Sr2GdCu3O7 (space group Pmmm) by r²SCAN+U => magnetic moment per atom 0.00 Bohr magnetons per atom
Sr2GaSn3 (space group P63/mmc) by r²SCAN => magnetic moment per atom 0.00 Bohr magnetons per atom
MnRh3 (space group Pm-3m, cubic) by revTPSS => magnetic moment per atom 0.00 Bohr magnetons per atom
NdZnSn (space group P63/mmc, hexagonal) by r²SCAN (remark: 4f moments left out) => magnetic moment per atom 0.00 Bohr magnetons per atom
DyZnGa (space group P63/mmc, hexagonal) by r²SCAN (remark: 4f moments left out) => magnetic moment per atom 0.00 Bohr magnetons per atom
SrB4O7 (space group Pmn21) by r²SCAN => magnetic moment per atom 0.00 Bohr magnetons per atom
monazite-type CaSeO4 by r²SCAN => magnetic moment per atom 0.00 Bohr magnetons per atom
MnIr7 (space group Fm-3m, cubic) by r²SCAN => magnetic moment per atom 0.00 Bohr magnetons per atom
ZrTi2 (space group P6/mmm, hexagonal) by r²SCAN => magnetic moment per atom 0.00 Bohr magnetons per atom
Fe2BiO (space group I41/amd, tetragonal) by r²SCAN => magnetic moment per atom 0.00 Bohr magnetons per atom
SrNi2P4 (space group Fddd, orthorhombic) by r²SCAN => magnetic moment per atom 0.00 Bohr magnetons per atom
FeB-type YCu by r²SCAN => magnetic moment per atom 0.00 Bohr magnetons per atom
RbInMo2O8 (space group P-3m1) by r²SCAN => magnetic moment per atom 0.00 Bohr magnetons per atom
ScV2O6 (space group Cm, monoclinic) by HSE (remark: the magnetic order is undecided) => magnetic moment per atom 0.11 Bohr magnetons per atom
AsSe2 (space group C2) by r²SCAN+rVV10 => magnetic moment per atom 0.00 Bohr magnetons per atom
Hf2Ga (space group I4/mcm, tetragonal) by r²SCAN => magnetic moment per atom 0.00 Bohr magnetons per atom
zinc-blende CdSe (space group F-43m, cubic) by r²SCAN => magnetic moment per atom 0.00 Bohr magnetons per atom
hauerite (MnS2) by r²SCAN => magnetic moment per atom 0.00 Bohr magnetons per atom
Mg6RuO8 (space group Fm-3m, cubic) by r²SCAN => magnetic moment per atom 0.00 Bohr magnetons per atom
Mn2Fe21B6 (space group Fm-3m) by r²SCAN (remark: the magnetic order is undecided) => magnetic moment per atom 1.45 Bohr magnetons per atom
LiGaSi2O6 clinopyroxene (space group C2/c, monoclinic) by r²SCAN => magnetic moment per atom 0.00 Bohr magnetons per atom
Mn2FeTaO6 (space group R3, rhombohedral) by HSE => magnetic moment per atom 0.50 Bohr magnetons per atom
CuInTeS (space group I212121) by HSE => magnetic moment per atom 0.00 Bohr magnetons per atom
Co4Ni3 (space group I4/mmm, tetragonal) by r²SCAN => magnetic moment per atom 1.37 Bohr magnetons per atom